DFT-PBEsol gives trigonal Ti4Si2CN in P-3m1, No. 164 a density of states N(E) averaged over approximately EF ± 0.2 eV of 0.391 states/eV per atom, a Hill-averaged shear modulus GH of 126.2 GPa, an E_VRH of 308.9 GPa, a C11 of 316.4 GPa, a C12 of 100.3 GPa and a C13 of 123.7 GPa.

PET-OMat-S (machine-learned potential) predicts that AgRhCu3 in P2/m has an average volume per atom of 14 A^3/atom.